First-principles data

formula & case & method & remark & thermodynamic threshold (T = 0 K) [eV] \\
\hline
process e⁻ + Sc(C(CH3)3)Cl$_{2}$(g) → ScCl$_{2}$⁺(g) + C(CH3)3(g) + 2 e⁻ & - & ωB97M-V//ωB97X-D3(BJ) & not checked against measurements & 9.75 \\
gas-phase dissociative electron attachment e⁻ + TeH(NHtBu) → Te(NHtBu) + H⁻ & - & CCSD(T)//ωB97X-D3(BJ) & not checked against measurements & 1.84 \\
gas-phase dissociative ionization e⁻ + AlCl2(hmds) → AlCl(hmds)⁺ (rearranged) + Cl + 2 e⁻ & hmds: bis(trimethylsilyl)amido & PBE0-D3(BJ)//ωB97X-D3(BJ) & not checked against measurements & 10.96 \\
gas-phase dissociative electron attachment e⁻ + FeCpEt(CO)2 → FeEt(CO)2 + Cp⁻ & - & B2GP-PLYP-D3(BJ)//ωB97X-D3(BJ) & not checked against measurements; spin-contaminated & 1.76 \\
the gas-phase dissociative electron attachment e⁻ + SeH(OSiMe3) → Se(OSiMe3)⁻ + H & - & PBE0-D3(BJ)//ωB97X-D3(BJ) & not checked against measurements & 0.95 \\
gas-phase dissociative ionization e⁻ + GaCl2(iPr-amd) → GaCl(iPr-amd)⁺ + Cl + 2 e⁻ & iPr-amd: N,N'-diisopropylacetamidinato & r²SCAN-D4//ωB97X-D3(BJ) & not checked against measurements & 10.46 \\
gas-phase ion-pair formation e⁻ + Te(NEtMe)2 → Te(NEtMe)⁻ + NEtMe⁺ (rearranged) + e⁻ & - & B2GP-PLYP-D3(BJ)//ωB97X-D3(BJ) & not checked against measurements & 5.33 \\
gas-phase ion-pair formation e⁻ + TeMe(OtBu) → TeMe⁻ + OtBu⁺ (rearranged) + e⁻ & - & PBE0-D3(BJ)//ωB97X-D3(BJ) & not checked against measurements & 6.39 \\
gas-phase ion-pair formation e⁻ + WCl5(OSiMe3) → WCl4(OSiMe3)⁺ + Cl⁻ + e⁻ & - & B2GP-PLYP-D3(BJ)//ωB97X-D3(BJ) & not checked against measurements & 6.54 \\
the gas-phase dissociative ionization e⁻ + Y(iPr)Cl2 → YCl2 + iPr⁺ + 2 e⁻ & - & B2GP-PLYP-D3(BJ)//ωB97X-D3(BJ) & not checked against measurements & 9.88 \\
gas-phase dissociative ionization e⁻ + NbF5(NHMe2) → NbF5 + HNMe2⁺ + 2 e⁻ & - & r²SCAN-D4//ωB97X-D3(BJ) & not checked against measurements & 9.28 \\
gas-phase dissociative electron attachment e⁻ + CrO2H(NMe2) → CrO2(NMe2)⁻ + H & - & ωB97M-V//ωB97X-D3(BJ) & not checked against measurements; unsure, as CCSD(T) disagrees; the double hybrid and the other functionals disagree & 0.07 \\
gas-phase ion-pair formation e⁻ + Co(NH2)(iPr-amd) → Co(NH2)⁻ + iPr-amd⁺ (rearranged) + e⁻ & iPr-amd: N,N'-diisopropylacetamidinato & r²SCAN-D4//ωB97X-D3(BJ) & not checked against measurements & 8.59 \\
the gas-phase ion-pair formation e⁻ + MnCp(C2Me2)(CO) → MnCp(C2Me2)⁻ + CO⁺ + e⁻ & C2Me2: 2-butyne & r²SCAN-D4//ωB97X-D3(BJ) & not checked against measurements; a ground state's spin is unsure & 14.77 \\
gas-phase dissociative electron attachment e⁻ + As(SMe)3 → As(SMe)2 + SMe⁻ & - & PBE0-D3(BJ)//ωB97X-D3(BJ) & not checked against measurements & 0.75 \\
gas-phase ion-pair formation e⁻ + ScCp2Br → ScCp2⁺ + Br⁻ + e⁻ & - & B2GP-PLYP-D3(BJ)//ωB97X-D3(BJ) & not checked against measurements & 6.37 \\
gas-phase dissociative electron attachment e⁻ + La(NH2)(OiPr)2 → La(NH2)(OiPr)⁻ + OiPr & - & B2GP-PLYP-D3(BJ)//ωB97X-D3(BJ) & not checked against measurements & 4.15 \\
the gas-phase dissociative ionization e⁻ + WOCl4(py) → WOCl4 + pyridine⁺ + 2 e⁻ & py: pyridine & ωB97M-V//ωB97X-D3(BJ) & not checked against measurements & 10.17 \\
gas-phase dissociative electron attachment e⁻ + GaF3(NHMe2) → GaF2(NHMe2)⁻ (as loosely held pieces) + F & - & CCSD(T)//ωB97X-D3(BJ) & not checked against measurements & 3.78 \\
F-atom loss on electron ionization of gaseous WF$_{5}$(NH$_{2}$) (products: WF$_{4}$(NH$_{2}$)⁺ + F + 2 e⁻) & - & CCSD(T)//ωB97X-D3(BJ) & not checked against measurements & 12.92 \\
gas-phase ion-pair formation e⁻ + Co(allyl)(CO)2 → Co(allyl)(CO)⁻ + CO⁺ + e⁻ & - & CCSD(T)//ωB97X-D3(BJ) & not checked against measurements; some of this molecule's thresholds have a large triples correction; spin-contaminated & 14.89 \\
gas-phase ion-pair formation e⁻ + SiCl(NMe2)3 → SiCl(NMe2)2⁻ + NMe2⁺ (rearranged) + e⁻ & - & ωB97M-V//ωB97X-D3(BJ) & not checked against measurements & 8.30 \\
gas-phase dissociative electron attachment e⁻ + SiCl3(NEtMe) → SiCl2(NEtMe) + Cl⁻ & - & CCSD(T)//ωB97X-D3(BJ) & not checked against measurements & 1.22 \\
gas-phase dissociative electron attachment e⁻ + GeCl3(OMe) → GeCl2(OMe)⁻ + Cl & - & CCSD(T)//ωB97X-D3(BJ) & not checked against measurements & 0.41 \\